Computed values

With r²SCAN, we obtain for the Si-terminated fluorite CoSi2(111) / 4 atomic planes of bcc W(110) / Si-terminated fluorite CoSi2(111) junction (listed from the bottom up, matched at 8:15:8 surface cells, strained by up to 3.4%, each crystal's close-packed rows turned from the last one's by 5° then 5°, the two leads aligned) (remark: an idealized interface) an interlayer spacing (between the W and the upper CoSi2) of 2.08 Å, a smallest nearest-neighbour W–Si separation between tungsten and the upper CoSi2 crystal of 2.37 angstrom and a smallest nearest-neighbour W–Co separation between tungsten and the upper CoSi2 crystal of 2.74 angstrom.
Calculations on the reaction MoCl5 → MoCl4* + Cl* at a full inhibitor layer of trimethoxy(propyl)silane (bound by Si(nPr)(OMe)3 → SiC6H15O3* + ½ H2; 1.9 per nm²) on clean Ru(0001) surface (A = 1.57 nm², P = 10 Pa) with transition-state theory on r²SCAN+rVV10 (remark: not checked against measurements; an unconfirmed saddle; the inhibitors move aside, over an unknown barrier; with estimated vibrations) yield an Ea(from adsorbed state, 400 °C) in the Arrhenius rate law of 0.17 eV, a log10(ν / s⁻¹) of the reaction out of the adsorbed state at 400 °C of 13.2, a log10 of the first-order rate constant for reaction of the adsorbed species, in s⁻¹, at 400 °C of 11.9, a log10(k_rev/s⁻¹) at 400 °C of 11.1 and a log10 of the forward rate per site in s⁻¹ at 400 °C, ignoring the reverse reaction of 4.1.
Calculations on the aqueous cleavage of the Si-O bond of Si(OH)3-OH by HF with acetic acid (3 further explicit waters, etchant at 1 mol/L, its parts already together, associative path) with ωB97M-V/SMD//B3LYP-D4 (remark: this method missed its lab check) yield a free energy of the product complex with respect to the isolated reactants at 25 °C of -6.1 kJ/mol.
With r²SCAN+rVV10, we obtain for the 4-formula-unit SrTiO3 perovskite supercell with 1 Zr substituted for Ti ((001) layer biaxially strained by 0%, P1 space group, pseudocubic a axis no longer than b) (remark: this method missed its lab check; for one orientation of the dopants; the cell is polar, so this may be a frozen ferroelectric's response; r2SCAN+rVV10 missed a lab check of how strain shifts anatase's soft mode; omits the quantum motion that keeps real SrTiO3 non-polar) a frequency of the soft mode polarized along a of 97 cm^-1, a polar soft-mode frequency ωSM along b of 132 cm^-1, a wavenumber of the soft transverse optical phonon polarised along c of 55 cm^-1, a soft-mode fraction of the ionic dielectric constant along a of 0.14, a soft-mode dielectric strength normalised to the sum over all polar phonons (E ∥ b) of 0.20 and a soft-mode fraction of the ionic dielectric constant along c of 0.12.
Calculations on the gas-phase reaction SiCl(CH3)3 + B(OH)(OSiH3)2 → Si(CH3)3(OB(OSiH3)2) + HCl (second reactant: a molecular model of boron's hydroxyl; surface modeled: silica) with ωB97M-V//ωB97X-D3(BJ) (remark: not checked against measurements) yield a Δ‡H at 298 K (singlet PES, referenced to separated reactants) of 119.9 kJ/mol.
Calculations on D022 Al3Ti (J ⟂ [100] within the (001) surface plane, single crystal, diffuse surfaces with p = 0, Strukturbericht D0_22) with r²SCAN + a Boltzmann size-effect model (remark: not checked against measurements; its bulk resistivity comes from a calculation that missed its lab check) yield a ρ(295 K) of a square wire, w = h = 5 nm of 41.0 uOhm cm, a ρ(295 K) of a square wire, w = h = 10 nm of 25.3 uOhm cm and a ρ(295 K) of a square wire, w = h = 20 nm of 17.0 uOhm cm.
Calculations on a Si atom (bonded to 1 N at 1.67 Å and 3 C at 1.89 to 1.90 Å; bonded to the added N; 5.7 Å into the 4H-SiC from the interface at the Si face (0001) of 4H-SiC) at a C vacancy with 3 N in place of 3 Si beside it (charge -3; 3.8 Å into the 4H-SiC from the interface at the Si face (0001) of 4H-SiC) in a stack of SiO2 on 4H-SiC(0001) and (000-1) with r²SCAN ΔSCF on HSE06 geometries (remark: atoms' shifts narrowly missed their lab check; one small model of the interface; includes a wider rearrangement of the stack; atoms move off their sites; the frozen core made Si's shifts 12% too large in test molecules) yield a Si 2p chemical shift relative to the same atom in the absence of the defect of -0.97 eV.
Calculations on a free-standing (001) nanofilm (thickness 0.35 nm) of Ni2Si in Pnma, orthorhombic (6 atomic layers thick, Ni surface and Si subsurface layers 0.64 Å apart on each side before relaxation, [010] transport at 300 K, resolved by projection onto atom-centered spheres) with r²SCAN yield a fraction of the ballistic conductance carried by layer 1 from the top (Ni) of 22.4 %, a fraction of the ballistic conductance carried by layer 2 from the top (Si) of 4.7 % and a fraction of the ballistic conductance carried by layer 3 from the top (Ni) of 22.8 %.
Calculations on a single gas-phase pair of neutral V and Kr atoms (most stable electronic state found, E = 0 for the dissociated atoms) with scalar-relativistic r²SCAN (remark: not checked against measurements; r2SCAN's free V atom has a configuration that isn't the lowest in CCSD(T)) yield an interaction energy at a separation of 1.5 Å of 17.68 eV, an interaction energy at a separation of 1.6 Å of 11.97 eV, an interaction energy at a separation of 1.8 Å of 5.349 eV, an interaction energy at a separation of 2 Å of 2.294 eV, an interaction energy at a separation of 2.2 Å of 0.934 eV and an interaction energy at a separation of 2.4 Å of 0.356 eV.
Calculations on a C atom (in CO2; bonded to 2 O, and to O of the surface) of reacted CO2 (turned into CHO3 (with OH from the slab, on Al)) on a-Al2O3 functionalized with OH at 7.2 groups/nm² (surface coverage 0.90 nm⁻²) with PBEsol ΔSCF on r²SCAN+rVV10 geometries (remark: not checked against measurements; one small patch, and a learned potential made the glass; the surface is metastable, as it has a lower form; other products may be lower; less sure, as electrons probably drifted into a level that the hole pulls down) yield an EB(C 1s) − EB(C 1s of C bonded to 2 O in gas-phase CO2) of -2.13 eV.
Calculations on Ir incorporated on the Si sublattice (Ir_Si) in α-quartz SiO2 in P3_221, trigonal (charge-state-specific ground-state geometry) with r²SCAN (remark: not checked against measurements) yield a trap level Et − Ev (+/0) of 1.66 eV, a pressure coefficient of the (+1/0) transition level relative to the valence band maximum of 214 meV/GPa and a pressure coefficient of the energy separation from the (+1/0) level up to the CBM of -120 meV/GPa.
With r²SCAN-D4//PBE0-D3(BJ), we obtain for the gas-phase reaction GaH2Et → GaHEt + H (remark: not checked against measurements) a DH_298 (bond dissociation enthalpy) of 325.6 kJ/mol.
With rev-vdW-DF2, we obtain for CNH* → NH* + C* on the Al-terminated θ-CuAl2 (001) surface a stretched C-N bond length in the TS geometry (bond breaking) of 2.17 angstrom, a transition-state imaginary-mode wavenumber with immobile slab atoms, sign dropped of 359 cm^-1, a net Bader charge of the adsorbate at the transition state of -3.06 e and a zero-point energy correction to the forward activation energy of -0.07 eV.
Calculations on the reaction HfCl3* → HfCl2* + Cl* (further dissociation; following HfCl4 → HfCl3* + Cl*; the grafted Hf is bonded to one N of the surface) on bare TiN(100) (1.16 nm² cell) with RPBE//r²SCAN+rVV10 (remark: not checked against measurements; a lower path may exist; its electronic state is in doubt) yield an E_act of 1.18 eV.
With LAK on r²SCAN geometries, we obtain for a Ga atom (bonded to 5 O; 3.59 Å from the defect) at an O vacancy holding one H (charge +1; as H on metal; the missing O was bonded to 1 In, 2 Ga and 1 Zn; nearest metals Zn at 2.0 Å, Ga at 2.2 Å, In at 2.3 Å, Zn at 3.3 Å and Ga at 3.4 Å) in amorphous InGaZnO4 (remark: such values missed their lab check; a learned potential made the glass; includes a lasting rearrangement of the glass) a NQCC C_Q for Ga-71 of 15.6 MHz.
Calculations on wurtzite AlN with Sc on 16.7% of the cation sites ((0001) film at -3% biaxial strain, one quasi-random Al40Sc8N48 cell, single domain) with LDA (remark: not checked against measurements) yield a stiffness coefficient C11 of 382 GPa, a stiffness coefficient C12 of 182 GPa, a stiffness coefficient C13 of 138 GPa, a stiffness coefficient C33 of 360 GPa and a stiffness coefficient C44 of 85 GPa.